With GGA-PBE, we obtain for WSiC2 in P3m1, trigonal a ΔHf of 0.2 eV per atom.